Calculated properties

CaLaN2H (R3m)
functional: r2SCAN+rVV10
remark: without LO-TO splitting
highest zone-center phonon: 3241 cm-1

CaSiN2 (Pna21)
functional: HSE
theoretical least direct gap: 4.99 eV
measured: CaSiN2 (orthorhombic, Pbca): optical gap 4.16 eV (powder, diffuse reflection spectrum)

SrPbO2 (P21/m)
functional: r2SCAN, of the electrons alone, at long wavelengths
birefringence: 0.196
refractive index: 2.136

AuThN (P4/nmm, No. 129)
functional: r²SCAN
density: 12.07 g/cm³
energy above competing phases: -10 meV/atom
cohesive energy: 6.14 eV/atom
states at Fermi level: 0.03 per eV per atom